Crystal; Symmetry; Case; experiment; Method; Remark; Result
NbVMoO8; Cm; -; -; rev-vdW-DF2; -; computed smallest valence-to-conduction band gap at the same k-point 1.585 eV
K5CuSb2; R-3m; biaxial ε∥ = +2.4%, (0001) plane; -; PBEsol; without LO-TO splitting; highest optical phonon frequency at Γ 245 cm-1
Sr2ZrTiO6; P4mm; pressurized to 6 GPa; -; PBEsol; -; "a-axis length 5.582 angstrom; lattice parameter c 4.036 angstrom; volumetric mass density 5.417 g/cm3; mean nearest-neighbour (NN) spacing 2.070 angstrom; shortest O–neighbor distance in the first coordination shell 1.825 angstrom; distance from oxygen to the furthest atom in its first coordination sphere 2.049 angstrom"
SnWO5; Pmc2_1; -; -; PBEsol; -; static εr 8.7
RhCoPtAl3; P4mm; -; -; PET-OMat-S (machine-learned potential); without LO-TO splitting; highest optical phonon frequency at Γ 384 cm-1
WTi3SSe7; P3m1; at the lattice parameters of WMo3SSe7; -; LDA; -; computed VBM–CBM gap 0.00 eV
YSc; P-6m2; biaxial ε∥ = +1.2%, (0001) plane; -; PET-MAD-S 1.6 (machine-learned potential); -; volume 29.8 Å³ per atom
Fe4Ni; Fmmm; biaxial ε∥ = +1%, (001) plane; -; PET-OMat-S (machine-learned potential); -; volume 11.6 Å³ per atom
MoSnS2Te2; -; two-dimensional (2D) nanosheet, at the lattice parameters of MoReS2Te2; -; r2SCAN+rVV10; doubtful; WF 4.56 eV
CuSbF2Cl2; Pmn2_1; -; -; PBE+D3(BJ); -; formation enthalpy -1.24 eV per atom
tetragonal GeO2; -; -; density = 6.239 g/cm³ (α, tetragonal, 293 K), a = 4.394, c = 2.852 Å (rutile); PBEsol; -; "volumetric mass density 6.105 g/cm3; mean nearest-neighbour (NN) spacing 1.890 angstrom; a-axis length 4.435 angstrom; lattice parameter c 2.893 angstrom; mean Ge-site bond distance (CN = 6) 1.900 angstrom"
Ca2HfSnO6; Fm-3m; at the lattice parameters of Sr2HfSnO6; -; PBE; -; hole conductivity effective mass (directional harmonic mean) 1.293 mₑ
Zr3TiO8; P4/mmm; -; -; PBE; doubtful; electron effective mass m* 2.00 mₑ
VNbN2; P-3m1; -; -; PBEsol; -; volume 9.6 Å³ per atom
InAlO3; R32; -; -; PBE; -; computed smallest valence-to-conduction band gap at the same k-point 2.885 eV
La3YO6; Pm; -; -; PBE0@PBE; -; computed smallest valence-to-conduction band gap at the same k-point 6.549 eV